DFT results

r2SCAN+rVV10 run on pristine NiSi(010) in the Pnma setting with b as the smallest lattice parameter, C atom (bonded to O and W; one of 3 alike) of intact adsorbed W(CO)6, at a coverage of 0.89/nm² (remark: the thin slab distorts; the surface is metastable, as it has a lower form; a bond of the surface opens) finished: interatomic distance between bonded C and O atoms = 1.14 Å, interatomic distance between bonded C and W atoms = 2.03 Å, z coordinate relative to the highest non-hydrogen atom of the slab without adsorbate = 3.8 Å
r2SCAN+rVV10 run on adsorbate-free Ru(0001), C atom (in CO; bonded to O, and to Ru of the surface) of reacted COS (split into CO (on Ru) and S (on Ru)), at a coverage of 0.99/nm² (remark: other products may be lower) finished: interatomic distance between bonded C and O atoms = 1.15 Å, distance from adsorbate C to the bonded surface Ru atom = 1.88 Å, z coordinate relative to the highest non-hydrogen atom of the slab without adsorbate = 2.0 Å